TlGaGeF₆ (space group C2) was studied in DFT-HSE06, where its calculated smallest valence-to-conduction band separation at the same k-point equals 5.75 eV, its calculated band gap with SOC equals 5.36 eV and its calculated lowest direct energy gap with spin–orbit effects equals 5.49 eV.

Ba2MnSbO6 (space group I4/mmm) was studied in r²SCAN+U, where its depth of the other spin channel's band edge below the valence band maximum equals 0.46 eV and its spin splitting between the conduction band edges equals 1.73 eV.

Li₂Sc₂TiS₆ (space group C2/m) was studied in DFT-r2SCAN, where its m_e* along a equals 0.86 mₑ, its m_e* along b equals 0.88 mₑ and its conduction-band effective mass normal to the (001) plane equals 1.6 mₑ.

Within r²SCAN+rVV10 shifted to the HSE06 gap, Ag2In2SiSe6 (space group Cc) is found to have a calculated absorption onset relative to the band gap of 0.31 eV, an optical absorption edge at 10 μm⁻¹ (direct transitions only) of 2.95 eV, an α at 589 nm (direct transitions only) of 4.1 per μm and a photovoltaic efficiency limit of a 0.5 μm film from direct optical transitions of 23.0 %.

Within DFT-HSE06, Li₄MnV₃(PO₄)₄ (space group Pm) is found to have a calculated smallest valence-to-conduction band separation at the same k-point of 4.03 eV.

Within r²SCAN with spin–orbit coupling, CsRhMo₂O₈ (space group P3̄m1) is found to have a SOC-induced valence-band spin splitting of 0.00 meV, a spin-splitting parameter α of the valence band of 0.00 eV Å, a spin splitting of the conduction band of 0.00 meV and a CB spin-splitting coefficient α of 0.00 eV Å.

Within DFT-r2SCAN, Y2PtCu3 (space group Pmm2) is found to have a reflectance at 450 nm of 49 %, a reflectance at 550 nm of 46 %, a reflectance at 633 nm of 64 % and a reflectance at 650 nm of 66 %.

Cs₂Dy₂HfS₆ (space group C2/m) was studied in DFT-HSE06 (remark: 4f levels left out), where its calculated energy band gap equals 2.9 eV.

Within DFT-r2SCAN, NaDy(SO₄)₂·H₂O (space group P3₁21) is found to have an E_form of -2.0 eV/atom.

Pb₂EuAl₃O₈ (space group Pn3̄m) was studied in DFT-r2SCAN, where its minimum Al–O interatomic distance equals 1.74 Å, its minimum Eu–O interatomic distance equals 2.30 Å and its minimum Pb–O interatomic distance equals 2.34 Å.

BiCu(PO₄)₂ (space group P2₁/m) was studied in r²SCAN+U, where its E_form equals -1.9 eV/atom.

LaRh₂GaSn (space group P4/nmm) was studied in DFT-r2SCAN, where its ρλ product along the least favorable axis equals 29.0 ×10⁻¹⁶ Ω m².

Na₂Li₂ZnTeO₆ (space group C2) was studied in r²SCAN shifted to the HSE06 gap, where its optical absorption edge at 1 μm⁻¹ (direct transitions only) equals 5.34 eV, its calculated absorption onset relative to the band gap equals 0.90 eV, its optical absorption edge at 10 μm⁻¹ (direct transitions only) equals 5.73 eV, its α at 589 nm (direct transitions only) equals 0.00 per μm and its photovoltaic efficiency limit of a 0.5 μm film from direct optical transitions equals 0.0 %.

Ti₃PdZn₄ (space group Pmmn) was studied in DFT-r2SCAN, where its minimum Zn–Zn interatomic distance equals 2.55 Å, its minimum Pd–Zn interatomic distance equals 2.58 Å, its minimum Ti–Pd interatomic distance equals 2.69 Å and its minimum Ti–Zn interatomic distance equals 2.69 Å.

MnPd₂F₈ (space group C2/c) was studied in r²SCAN+U, where its total magnetic moment per atom equals 0.0 μB/atom.

Ti₃Nb₂Ir (space group Cmmm) was studied in DFT-r2SCAN, where its reflectance at 450 nm equals 59 %, its reflectance at 550 nm equals 60 %, its reflectance at 633 nm equals 59 % and its reflectance at 650 nm equals 59 %.

Within DFT-r2SCAN, BaZnSi₂ (space group Pnma) is found to have a Ba 5p orbital occupancy per atom of 6.0, an occupied Ba 5p band centre relative to E_F of -13.59 eV, a Zn 3d orbital occupancy per atom of 10, an occupied Zn 3d band centre relative to E_F of -7.78 eV, a Si 3p orbital occupancy per atom of 3.5 and an occupied Si 3p band centre relative to E_F of -3.23 eV.

Within DFT-r2SCAN, Ti₃Cu₂ (space group I4/mmm) is found to have an imaginary part of the interband dielectric function at 3 eV of 15 and an imaginary part of the interband dielectric function at 5 eV of 8.6.

Sc₁₀Sb₃Te₃ (space group P6̄2m) was studied in DFT-r2SCAN, where its calculated band gap with SOC equals 0.00 eV.

Hf2Ir3Pt3 (space group Pmmm) was studied in DFT-r2SCAN, where its minimum Hf–Ir interatomic distance equals 2.77 Å, its minimum Ir–Pt interatomic distance equals 2.78 Å and its minimum Pt–Pt interatomic distance equals 2.80 Å.

Within r²SCAN+U+rVV10, CsAgV₂Cl₈ (space group P3̄) is found to have an average spin moment m_s per V site including the moments it induces of 2 μ_B.

Within DFT-r2SCAN, Cs3ZnF5 (space group I4/mcm) is found to have an electron effective mass for density of states calculations of 0.53 mₑ, a N_c at room temperature of 9.6e+18 cm^-3, an energy separation between the two lowest conduction bands of 1.02 eV, an effective mass (holes) of 3.0 mₑ, an effective hole mass for density of states calculations of 17 mₑ and a valence band effective density of states N_v at room temperature of 1.7e+21 cm^-3.

Cs₂LiAmI₆ (space group Fm3̄m) was studied in r²SCAN+rVV10, where its total magnetic moment per atom equals 0.6 μB/atom.

Sr₃LaPt₂ (space group C2/m) was studied in DFT-r2SCAN, where its C44 equals 8.9 GPa, its C55 equals 11.0 GPa, its C66 equals 21.6 GPa, its C15 equals 2.7 GPa, its C25 equals 0.7 GPa and its C35 equals 6.6 GPa.

Within DFT-HSE06, CaFeF₅ (space group C2/c) is found to have a calculated energy band gap of 5.0 eV.

Li3WO4 (space group P-1) was studied in r²SCAN+U, where its effective hole mass 26° away from the [11̄1̄] direction equals 1.8 mₑ and its effective hole mass 4° away from the [111] direction equals 4.1 mₑ.

Au₅GeBi₂ (space group Cm) was studied in DFT-r2SCAN, where its mean Au Bader volume equals 21.4 Å^3, its mean Ge Bader volume equals 15.8 Å^3 and its mean Bi Bader volume equals 24.0 Å^3.

Ca₈RhSn₂ (space group C2/m) was studied in DFT-r2SCAN, where its unscreened free-carrier plasma energy ħω_p equals 1.77 eV, its minimum principal-axis bare plasma energy ħω_p,min equals 1.21 eV, its first (lowest) plasmon energy equals 10.56 eV, its percentage of solar radiation absorbed by an opaque slab equals 51 %, its visible light transmittance of a 10 nm film equals 30 % and its bandwidth of hyperbolic dispersion equals 0.01 eV.

Within DFT-HSE06, ordered Cd₀.₅Zn₀.₅O (space group I4̄2d) is found to have a calculated smallest valence-to-conduction band separation at the same k-point of 1.45 eV and a calculated band gap with SOC of 1.44 eV.

NbRuRhGe (space group I4̄m2) was studied in DFT-r2SCAN, where its ε_1 at 633 nm equals 15 and its imaginary part of the dielectric function at 633 nm equals 28.

C₆H₈N₄O₆S₂ (space group C2/c) was studied in r²SCAN+rVV10, where its convex hull distance ΔE_hull equals 217 meV/atom, its E_coh equals 4.61 eV/atom and its density equals 1.95 g/cm3.

Within DFT-r2SCAN, CaMgZn2O4 (space group I-42m) is found to have an electric field gradient V_zz at Ca of 1.92 ×10²¹ V/m², a Ca quadrupolar asymmetry parameter η_Q of 0.00, a magnitude of e²qQ/h at the Ca site of 1.89 MHz, a highest nuclear quadrupole resonance frequency of calcium of 0.406 MHz, an electric field gradient V_zz at Mg of -0.60 ×10²¹ V/m² and a Mg quadrupolar asymmetry parameter η_Q of 0.00.